{"formula": "scandium nickel boride ScNi₂B", "sg": "P3₂12", "case": "substitutional Co on the Ni site (CoNi), 1 of 18 replaced", "xc": "PBEsol", "energy of substitution [eV]": 0.16}
{"formula": "Bi2Sb2Se3Te3", "case": "sheet", "xc": "HSE06", "conduction band minimum below the vacuum level [eV]": 4.85}
{"formula": "calcium yttrium silver sulfide Ca₃Y₃AgS₈", "sg": "R3̄m", "case": "neutral native Ag interstitial (Agᵢ), 30-atom simulation cell, with respect to the elemental phases", "xc": "LAK", "remark": "doubtful: it includes the strain energy of another functional's geometry", "E_form [eV]": 0.27}
{"formula": "calcium chromium oxide Ca₂Cr₃O₈", "sg": "C2/m", "case": "(110) face, film 10.2 angstroms in thickness", "xc": "PET-OMat-S (machine-learned potential)", "specific surface energy [J/m^2]": 0.77}